{"compound": "pyrochlore Hg2Nb2O7", "method": "an optimally tuned hybrid (PBE-based)", "tuned short-range exact-exchange mixing parameter [%]": 19.5, "second central moment of the Wannier function used in the tuning procedure [Å²]": 1.23}
{"compound": "HfO2", "space_group": "P-3m1", "method": "an optimally tuned hybrid (PBE-based)", "tuned short-range exact-exchange mixing parameter [%]": 27.8, "second central moment of the Wannier function used in the tuning procedure [Å²]": 1.16}
{"compound": "Ag2MgGeS4", "space_group": "Pc", "method": "an optimally tuned hybrid (PBE-based)", "tuned short-range exact-exchange mixing parameter [%]": 30.4, "second central moment of the Wannier function used in the tuning procedure [Å²]": 2.08}
{"compound": "orthorhombic Al1 F3 H2 Rb2", "space_group": "Cmmm, no. 65", "method": "an optimally tuned hybrid (PBE-based)", "tuned short-range exact-exchange mixing parameter [%]": 54.4, "second central moment of the Wannier function used in the tuning procedure [Å²]": 2.18}
{"compound": "orthorhombic Cd1 Cu2 S4 Si1", "space_group": "Pmn21, no. 31", "method": "an optimally tuned hybrid (PBE-based)", "tuned short-range exact-exchange mixing parameter [%]": 25.5, "second central moment of the Wannier function used in the tuning procedure [Å²]": 3.96}
{"compound": "alpha-tin selenide", "method": "an optimally tuned hybrid (PBE-based)", "tuned short-range exact-exchange mixing parameter [%]": 24.2, "second central moment of the Wannier function used in the tuning procedure [Å²]": 5.45}
{"compound": "Ag3AsS4", "space_group": "Pmn21", "method": "an optimally tuned hybrid (PBE-based)", "tuned short-range exact-exchange mixing parameter [%]": 24.4, "second central moment of the Wannier function used in the tuning procedure [Å²]": 2.09}
{"compound": "rhombohedral O6 Ra4 Zr1", "space_group": "R-3c, no. 167", "method": "an optimally tuned hybrid (PBE-based)", "tuned short-range exact-exchange mixing parameter [%]": 23.6, "second central moment of the Wannier function used in the tuning procedure [Å²]": 1.75}